First-principles data

formula  system  method  remark  binding energy E<sub>b</sub> of the carbon 1s level with respect to the vacuum level of the surface without adsorbates (calibrated to one measured line) [eV]
amorphous SiO2 with 4.1 OH per nm²  C atom (in C2H4; bonded to 2 H and C, and to Si of the surface) of reacted C2H4 (inserted into a surface Si-O bond), coverage 0.69 per nm²  r2SCAN ΔSCF on r2SCAN+rVV10 geometries  its lab check passed, but had no case like this; one small patch, and a learned potential made the glass; the surface is metastable, as it has a lower form; other products may be lower  290.40